{"compound": "VW", "system": "thin (100)-oriented layer, around 8 angstroms thick, outermost vanadium swapped out for tantalum", "method": "BEEF-vdW", "electronic DOS in a window of about ±0.2 eV centered on the Fermi energy [states/eV per atom]": 1.066}
{"compound": "CaY2Au3", "space_group": "No. 123", "system": "(101) face, 10.1 Å thick", "method": "DFT-PBEsol", "electronic DOS in a window of about ±0.2 eV centered on the Fermi energy [states/eV per atom]": 0.759}
{"compound": "Ta2VMo3", "space_group": "No. 123", "method": "DFT (LDA)", "electronic DOS in a window of about ±0.2 eV centered on the Fermi energy [states/eV per atom]": 0.694}
{"compound": "LaYAu4", "system": "thin (101)-oriented layer, around 10 angstroms thick, outermost gold swapped out for copper", "method": "DFT-HSE06", "electronic DOS in a window of about ±0.2 eV centered on the Fermi energy [states/eV per atom]": 0.517}
{"compound": "HfBiTe", "space_group": "No. 166", "system": "atomically thin sheet, thickness 1 layer", "method": "r²SCAN+D3(BJ)", "electronic DOS in a window of about ±0.2 eV centered on the Fermi energy [states/eV per atom]": 0.440}
{"compound": "La2AgSi2", "space_group": "No. 12", "system": "(010) face, 8.9 Å thick", "method": "MS-PBEl", "electronic DOS in a window of about ±0.2 eV centered on the Fermi energy [states/eV per atom]": 0.769}
{"compound": "TaAs2", "space_group": "No. 139", "system": "(110) face, 9.6 Å thick", "method": "r²SCAN+SOC", "electronic DOS in a window of about ±0.2 eV centered on the Fermi energy [states/eV per atom]": 0.318}
{"compound": "TiW3N4", "space_group": "No. 44", "method": "DFT-PBEsol", "electronic DOS in a window of about ±0.2 eV centered on the Fermi energy [states/eV per atom]": 0.380}
{"compound": "BaRu2O8", "space_group": "No. 12", "system": "(110) face, 14.1 Å thick", "method": "DFT (LDA)", "electronic DOS in a window of about ±0.2 eV centered on the Fermi energy [states/eV per atom]": 0.860, "electron spin polarization in an energy window around EF [%]": 49.93, "largest local spin magnetic moment μ_spin [μ_B]": 0.496}
{"compound": "V4Cr", "space_group": "No. 166", "method": "r²SCAN+rVV10", "electronic DOS in a window of about ±0.2 eV centered on the Fermi energy [states/eV per atom]": 1.301}
{"compound": "Mg6InBi5", "space_group": "P-1", "system": "(010) surface, 13.1 Å film", "method": "DFT-PBEsol", "electronic DOS in a window of about ±0.2 eV centered on the Fermi energy [states/eV per atom]": 0.320}
{"compound": "Ni5Cu", "space_group": "No. 123", "system": "(110) face, 5.2 Å thick", "method": "r²SCAN+rVV10", "electronic DOS in a window of about ±0.2 eV centered on the Fermi energy [states/eV per atom]": 1.198, "electron spin polarization in an energy window around EF [%]": -76.35, "largest local spin magnetic moment μ_spin [μ_B]": 0.901}
{"compound": "Ti4C2SSe", "space_group": "P-6m2", "system": "(11-20) surface, 8.0 Å film", "method": "DFT-r2SCAN", "electronic DOS in a window of about ±0.2 eV centered on the Fermi energy [states/eV per atom]": 0.515}
{"compound": "Nb2MoGa2", "space_group": "No. 127", "system": "(100) face, 10.1 Å thick", "method": "optB88-vdW", "electronic DOS in a window of about ±0.2 eV centered on the Fermi energy [states/eV per atom]": 0.748}
{"compound": "CoPt4Ni", "space_group": "No. 123", "method": "DFT-HSE06", "electronic DOS in a window of about ±0.2 eV centered on the Fermi energy [states/eV per atom]": 0.338, "electron spin polarization in an energy window around EF [%]": -15.56, "largest local spin magnetic moment μ_spin [μ_B]": 2.366}
{"compound": "Ge2Te3", "space_group": "No. 162", "system": "atomically thin sheet, 4-layer slab", "method": "r²SCAN+rVV10", "electronic DOS in a window of about ±0.2 eV centered on the Fermi energy [states/eV per atom]": 0.349}
{"compound": "Ba3Sr", "space_group": "No. 63", "method": "HSE12s", "electronic DOS in a window of about ±0.2 eV centered on the Fermi energy [states/eV per atom]": 1.160}
{"compound": "Rh8Sn", "space_group": "No. 139", "system": "(001) face, 5.8 Å thick", "method": "DFT-PBEsol", "remark": "doubtful", "electronic DOS in a window of about ±0.2 eV centered on the Fermi energy [states/eV per atom]": 1.856}
{"compound": "MgAgBi", "space_group": "No. 216", "method": "DFT (LDA)", "electronic DOS in a window of about ±0.2 eV centered on the Fermi energy [states/eV per atom]": 0.223, "average electron speed at the Fermi level [10⁵ m/s]": 8.415}
{"compound": "RhCu5", "space_group": "No. 123", "method": "optPBE-vdW", "electronic DOS in a window of about ±0.2 eV centered on the Fermi energy [states/eV per atom]": 0.659}
{"compound": "AuCu4", "space_group": "I4/mmm", "method": "DFT-PBEsol", "electronic DOS in a window of about ±0.2 eV centered on the Fermi energy [states/eV per atom]": 0.286, "G_Hill [GPa]": 39.32, "Young's modulus (Voigt–Reuss–Hill average) [GPa]": 109.4, "C11 [GPa]": 214.4, "C12 [GPa]": 136.9, "C13 [GPa]": 160.2}
{"compound": "Sc3TiIr4", "space_group": "No. 123", "system": "(110) face, 4.4 Å thick", "method": "DFT-HSE06", "electronic DOS in a window of about ±0.2 eV centered on the Fermi energy [states/eV per atom]": 0.393}
{"compound": "Sc4Ag2ZnGa", "space_group": "No. 166", "method": "HISS", "electronic DOS in a window of about ±0.2 eV centered on the Fermi energy [states/eV per atom]": 0.445}
{"compound": "Mg2HfZr3N6", "space_group": "No. 12", "system": "(010) face, 14.3 Å thick", "method": "DFT-PBEsol", "electronic DOS in a window of about ±0.2 eV centered on the Fermi energy [states/eV per atom]": 0.306}
{"compound": "La2Sb", "space_group": "P4/nmm", "system": "(101) surface, 8.2 Å film", "method": "DFT (LDA)", "electronic DOS in a window of about ±0.2 eV centered on the Fermi energy [states/eV per atom]": 1.332}
{"compound": "CsF2", "system": "thin (001)-oriented layer, around 11 angstroms thick, outermost fluorine swapped out for bromine", "method": "DFT-PBEsol", "remark": "doubtful: the average over energy may be far from the value at the Fermi level itself, and can even change the other way", "electronic DOS in a window of about ±0.2 eV centered on the Fermi energy [states/eV per atom]": 1.531}
{"compound": "Mg3RhCu2", "space_group": "No. 164", "system": "(10-10) face, 15.2 Å thick", "method": "DFT-PBEsol", "electronic DOS in a window of about ±0.2 eV centered on the Fermi energy [states/eV per atom]": 0.414}
{"compound": "SrPt2Si", "space_group": "P6222", "system": "(11-20) surface, 10.3 Å film", "method": "DFT-HSE06", "electronic DOS in a window of about ±0.2 eV centered on the Fermi energy [states/eV per atom]": 0.251}
{"compound": "Mg3Ir2Ag", "system": "thin (110)-oriented layer, thickness: approx. 11 Å, indexing: ordered cell", "method": "DFT-PBEsol", "electronic DOS in a window of about ±0.2 eV centered on the Fermi energy [states/eV per atom]": 0.475}
{"compound": "Y2Co2Ga", "space_group": "No. 65", "system": "(100) face, 3.7 Å thick", "method": "DFT-HSE06", "electronic DOS in a window of about ±0.2 eV centered on the Fermi energy [states/eV per atom]": 0.514, "electron spin polarization in an energy window around EF [%]": 11.93, "largest local spin magnetic moment μ_spin [μ_B]": 1.573}
{"compound": "GeSeTe", "space_group": "No. 25", "system": "atomically thin sheet, 5-layer slab", "method": "r²SCAN+rVV10", "electronic DOS in a window of about ±0.2 eV centered on the Fermi energy [states/eV per atom]": 0.272}
{"compound": "LaCoIrGe2", "space_group": "No. 119", "method": "DFT-PBEsol", "electronic DOS in a window of about ±0.2 eV centered on the Fermi energy [states/eV per atom]": 0.543, "G_Hill [GPa]": 75.72, "Young's modulus (Voigt–Reuss–Hill average) [GPa]": 191.5, "C11 [GPa]": 226.8, "C12 [GPa]": 96.42, "C13 [GPa]": 98.20}